Computed values

Formula & System & Functional & Remark & IR intensity per cell with the field normal to the surface [km/mol] \\
\hline
hydroxylated α-cristobalite SiO$_{2}$(101) (single silanols, 4.9 OH/nm²) & band of the O-H stretch of hydrogen-bonded OH bonded to Ta (one mode per cell) at the reacting site before the step Ta-O-H* + HfCl4 → Ta-O-HfCl3* + HCl (earlier: TaCl5 binds at O-H and loses Cl as HCl, then H2O replaces the grafted group's Cl with OH, releasing HCl (four times)), slab model with a cell area of 1.6 nm² & rev-vdW-DF2 & not checked against measurements & 190 \\
(0001) surface of β-Si$_{3}$N$_{4}$ bearing 6.0 NH$_{2}$ and 6.0 NH per square nanometer & band of the wag of NH2 bonded to Hf and Si (mixed with the skeletal bend at Si bonded to four N; the lower in wavenumber of 2 such; one mode per cell) at the reacting site before the step N-H* + N-Hf(NH2)3* → (N)2Hf(NH2)2* + NH3 (earlier: HfCl4 binds at N-H and loses Cl as HCl, then NH3 replaces the grafted group's Cl with NH2, releasing HCl (three times)), slab model with a cell area of 1.5 nm² & GGA-PBEsol & not checked against measurements; less sure, as it couples to atoms that were held & 3.2 \\